DFT results

| formula | case | theory | remark | binding energy (positive if bound) relative to interstitial F 4.8 Å into the amorphous Al2O3 (Fermi level at the VBM of amorphous In3GaZn2O8) [eV] | binding energy (positive if bound) relative to interstitial F 4.8 Å into the amorphous Al2O3 (Fermi level at mid-gap of amorphous In3GaZn2O8) [eV] | binding energy (positive if bound) relative to interstitial F 4.8 Å into the amorphous Al2O3 (Fermi level at the CBM of amorphous In3GaZn2O8) [eV] |
|---|---|---|---|---|---|---|
| missing O atom with F added, near the boundary of amorphous Al2O3 on amorphous In3GaZn2O8 | 1.3 Å into the amorphous Al2O3 from interface 1 | r2SCAN | one site in one model; a nearby site is lower; a lower state of another sort isn't counted; a lower structure may be missing; not checked against measurements | 2.22 | 2.22 | 2.22 |